DD-RSH-CAM predicts that the point defect v_N in Sr2OCN2 in #166 (remark: further charges may be stable) has an ε(+1/0) − Ev of 5.10 eV, an Ec − ε(+1/0) of 1.29 eV, an ε(0/-1) − Ev of 5.67 eV, an Ec − ε(0/-1) of 0.72 eV, an ε(-1/-3) − Ev of 6.17 eV and an Ec − ε(-1/-3) of 0.22 eV.